Computed values

Formula & Theory & Remark & Formation energy per atom (ΔE$_f$) [eV/atom] \\
\hline
amorphous Mg55Al33Ti7Si5 oxide & r2SCAN & a learned potential made the glass & -2.965 \\
amorphous Si51Y35Al14 oxide & r2SCAN & a learned potential made the glass & -3.261 \\
a-Si-Y-Ti-O-N (cation ratio Si:Y:Ti = 64:30:6, N/(N+O) = 0.4) & r2SCAN & a learned potential made the glass & -2.392 \\
amorphous Ge35Si16Se34.3Te14.7 & r²SCAN+D3 & a learned potential made the glass & -0.088 \\